Calculated properties

Compound	Symmetry	Case	Functional	Remark	Result
nickel monosilicide (NiSi)	Pnma	randomly distributed substitutional V on Ni sites, defect concentration 24% on the Ni sublattice, 12.0 per 100 sites overall, FM starting configuration, frozen lattice, orientationally averaged	r2SCAN + Kubo-Greenwood on PBEsol geometries	some moments ended antiparallel, which may not be the lowest order; a cell changed shape, which a film might not allow; this functional tends to overestimate metals' moments	residual resistivity ρ_↑ of the spin channel parallel to the initial magnetic moments 460 μΩ-cm; single-spin-channel residual resistivity ρ_0 (spin antiparallel to the initial magnetisation) 430 μΩ-cm
aqueous Hf-O scission with HF2⁻ as the etching species (Hf(OH)3-OHf(OH)3 cluster for HfO2)	-	pathway with the entering group first bound to the metal, at 1 M etchant with 4 more explicit waters	ωB97M-V/SMD//B3LYP-D4	this method missed its lab check; the metal has fewer neighbors than in many solids, so may react far more easily than its film; the metal may hold too few waters; ωB97M-V's barriers on metals are below measured ones; forms with a further bridge, which can be much lower, were left out	ΔG‡ at 25 °C (maximum rise in G from the reactants or any prior minimum) 55.6 kJ mol⁻¹; log10(k_Eyring/s⁻¹) per bond at 25 °C with 1 mol/L etchant 3.0